Simulation summary

r²SCAN run on zinc-blende gallium(III) nitride (F-43m) finished: electronic dielectric permittivity εel (r2SCAN meta-GGA) = 5.52 [observed: electronic permittivity 5.35 (zinc blende, single crystal, 300 K)]
r²SCAN run on spinel ZnSc2O4 finished: electronic dielectric permittivity εel (r2SCAN meta-GGA) = 4.15
r²SCAN run on MgGa2SnN4 (I-42m) finished: electronic dielectric permittivity εel (r2SCAN meta-GGA) = 5.74
r²SCAN run on Ag2HgGeSe2S2 (Pc) finished: electronic dielectric permittivity εel (r2SCAN meta-GGA) = 8.36
r²SCAN run on SrLaAl3O7 (Cmm2) finished: electronic dielectric permittivity εel (r2SCAN meta-GGA) = 3.10
r²SCAN run on zinc carbodiimide (I-42d) finished: electronic dielectric permittivity εel (r2SCAN meta-GGA) = 3.46
r²SCAN run on KBaBiWO6 (F-43m) finished: electronic dielectric permittivity εel (r2SCAN meta-GGA) = 5.27
r²SCAN run on CaSn2P2 (P63/mmc) finished: electronic dielectric permittivity εel (r2SCAN meta-GGA) = 9.10
r²SCAN run on inverse spinel Mg2SnO4 (Imma) finished: electronic dielectric permittivity εel (r2SCAN meta-GGA) = 3.24
r²SCAN run on Ca2HgZnTe4 (I-42m) finished: electronic dielectric permittivity εel (r2SCAN meta-GGA) = 6.40
r²SCAN run on 6H-Ba4Ta2O9 (P63/m) finished: electronic dielectric permittivity εel (r2SCAN meta-GGA) = 3.63
r²SCAN run on Ba4Zr3O10 (I4/mmm) finished: electronic dielectric permittivity εel (r2SCAN meta-GGA) = 4.32
r²SCAN run on MgTiN2 (R-3m) finished: electronic dielectric permittivity εel (r2SCAN meta-GGA) = 9.99
r²SCAN run on BaSrAlTaO6 (F-43m) finished: electronic dielectric permittivity εel (r2SCAN meta-GGA) = 4.17
r²SCAN run on InB3O6 (C2) finished: electronic dielectric permittivity εel (r2SCAN meta-GGA) = 2.66
r²SCAN run on ScSbS3 (P21/m) finished: electronic dielectric permittivity εel (r2SCAN meta-GGA) = 8.15
r²SCAN run on Ba5Si2N6 (P212121) finished: electronic dielectric permittivity εel (r2SCAN meta-GGA) = 5.96
r²SCAN run on HoCrO4Cl (C2/m) finished: electronic dielectric permittivity εel (r2SCAN meta-GGA) = 3.96
r²SCAN run on AgCuAl2O4 (P-6m2) finished: electronic dielectric permittivity εel (r2SCAN meta-GGA) = 5.30
r²SCAN run on Pb2TeO5 (C2/c) finished: electronic dielectric permittivity εel (r2SCAN meta-GGA) = 5.20
r²SCAN run on strontium zirconium selenide (Pnma) finished: electronic dielectric permittivity εel (r2SCAN meta-GGA) = 8.13
r²SCAN run on Sr4TiN4 (P-1) finished: electronic dielectric permittivity εel (r2SCAN meta-GGA) = 5.82
r²SCAN run on K3NaW2O8 (C2/c) finished: electronic dielectric permittivity εel (r2SCAN meta-GGA) = 2.60
r²SCAN run on Ag2SiS3 (P21/c) finished: electronic dielectric permittivity εel (r2SCAN meta-GGA) = 5.96
r²SCAN run on beryllia (Pm-3n) finished: electronic dielectric permittivity εel (r2SCAN meta-GGA) = 2.61 [observed: BeO (wurtzite, P63mc): electronic permittivity 3]
r²SCAN run on MgHg2Cd2Te5 (C2) finished: electronic dielectric permittivity εel (r2SCAN meta-GGA) = 8.56
r²SCAN run on Lu2TiO5 (Cmcm) finished: electronic dielectric permittivity εel (r2SCAN meta-GGA) = 4.16
r²SCAN run on MgAl2SiN4 (I-42m) finished: electronic dielectric permittivity εel (r2SCAN meta-GGA) = 4.22
r²SCAN run on MgMo3S4 (P-1) finished: electronic dielectric permittivity εel (r2SCAN meta-GGA) = 11.70
r²SCAN run on CsTaWO6 (Imma) finished: electronic dielectric permittivity εel (r2SCAN meta-GGA) = 4.85
r²SCAN run on alpha-lanthanum(III) sulfide finished: electronic dielectric permittivity εel (r2SCAN meta-GGA) = 6.89 [observed: La2S3 (γ, Th3P4-defect structure, I-43d): electronic permittivity 7]
r²SCAN run on KBaVO4 (Pnma) finished: electronic dielectric permittivity εel (r2SCAN meta-GGA) = 3.23